Calculated properties

Within r2SCAN+rVV10 shifted to the HSE06 gap, C30H30CoN4O10 (No. 2) is found to have a refractive index at 589 nm in a direction 35° from the a axis of 1.60, an index of refraction at 589 nm along a principal axis tilted 44° from b of 1.88 and a principal index of refraction at λ = 589 nm with vibration direction 46° from c of 2.24.

KLiTcBr6 (No. 163) was studied in r2SCAN+rVV10, where its mean atoms-in-molecules (AIM) basin volume for K equals 21.9 Å³, its mean atoms-in-molecules (AIM) basin volume for Li equals 3.8 Å³, its mean atoms-in-molecules (AIM) basin volume for Tc equals 13.9 Å³ and its mean atoms-in-molecules (AIM) basin volume for Br equals 38.6 Å³.

Within DFT-r2SCAN, CaRh3Si7 (No. 167) is found to have an average Bader charge of Ca of 1.37 e, an average Bader charge of Rh of -1.19 e and an average Bader charge of Si of 0.31 e.

Within r2SCAN+rVV10 shifted to the HSE06 gap, InNpCl5 (No. 15) is found to have a static index of refraction (electronic only) of 1.96, an ε_∞ of 3.85, an optical constant n at 589 nm of 2.05, a long-wavelength birefringence of 0.116, a refractive-index anisotropy at 589 nm of 0.154 and a direct absorption onset at α = 1 μm⁻¹ of 2.60 eV.

CsCuPSe3 (No. 14) was studied in r2SCAN+SOC, where its valence-band spin splitting equals 0.00 meV, its valence-band linear Rashba/Dresselhaus spin-splitting coefficient equals 0.00 eV Å, its magnitude of the conduction-band spin splitting equals 0.00 meV and its conduction band spin splitting parameter α_c equals 0.00 eV Å.

Within DFT-r2SCAN, Ru2ZrGa (No. 123) is found to have a formation energy from the elements of -0.57 eV per atom.

RbPdPSe4 (No. 140) was studied in r2SCAN+rVV10, where its valence-band hole effective mass within the ab plane equals 2.6 m_e and its hole effective mass along the c axis equals 1.3 m_e.

Within DFT-r2SCAN, Ca2CuAuAs2 (No. 187) is found to have a density of states at the Fermi energy of 0.022 per eV per atom.